When Mg2Cd2PdPtCu6 in R3m is calculated with vdW-DF2 (remark: doubtful: it includes the strain energy of another functional's geometry), the E_mix (ref. Mg4PdPtCu6 and Cd4PdPtCu6, both R-3m) is -12.56 meV atom⁻¹.

We ran DFT-PBEsol on Nb6SnS8 in P-3 and found that its DOS near EF (about ±0.4 eV) is 0.343 states/eV per atom.

We ran DFT-PBEsol on the (100) surface of CoCrAs2 in Pmn21 (5.2 Å film) and found that its surface energy σ is 1.65 J/m^2.

When gold-site cadmium (9-fold site) in SrAu4Zn6 in P-6m2 (with 25% cadmium) is calculated with DFT-PBEsol, the DOS near EF (about ±0.4 eV) is 0.353 states/eV per atom.